DFT results

r²SCAN+rVV10 gives the etch step (*Si)SnF3 → *SiF + SnF2(g) (SnF2 leaving; once the site has reacted with 2 F2; Sn in place of the reacting Si atom) on Si(100)-2×1 with the dangling bond of every dimer atom saturated by one F (1.18 nm² surface cell) (remark: may include the relief of strain in an etched pit) a change in outward dipole moment per cell after the reaction step and removal of any gaseous product, relative to the surface before the step of 0.21 e Å. r²SCAN+rVV10 predicts that the reaction O-SiH2(NHtBu)* + OH → O-SiH(NHtBu)* + H2O (hydrogen abstraction by a radical; following O-H* + SiH2(NHtBu)2 → O-SiH2(NHtBu)* + tBuNH2; the grafted Si is bonded to one O of the surface) on low-cristobalite SiO₂(101) carrying 4.9 single (Q³) SiOH groups per 100 Å² (1.63 nm² supercell) has an outward dipole moment change Δμ per cell after the reaction step, relative to the surface before it, excluding any gas-phase product of -0.04 e Å.